Simulation summary

Compound	Symmetry	Functional	Result
HfTiCoNi	F-43m	r2SCAN	avg. Bader vol. (Hf) 13.8 Å³; avg. Bader vol. (Ti) 10.5 Å³; avg. Bader vol. (Co) 17.3 Å³; avg. Bader vol. (Ni) 17.1 Å³
La2H4Se	R-3m	r2SCAN	avg. Bader vol. (La) 20.4 Å³; avg. Bader vol. (H) 9.2 Å³; avg. Bader vol. (Se) 30.3 Å³